Calculated properties

NaRhS2 (P-3m1), (11-20) surface, 3.6 Å film by HSE06 hybrid DFT (remark: doubtful) → electron work function 5.15 eV
β-CoHO2(10-10), d_slab = 4.1 Å by r²SCAN+rVV10 → electron work function 6.36 eV
CuSc3(100) (Pnma, orthorhombic), d_slab = 9.2 Å by r²SCAN+D3(BJ)-ATM → electron work function 2.57 eV
Co4CuTi5(110) (P4/mmm, tetragonal), d_slab = 8.3 Å by r²SCAN+rVV10 (remark: doubtful) → electron work function 4.16 eV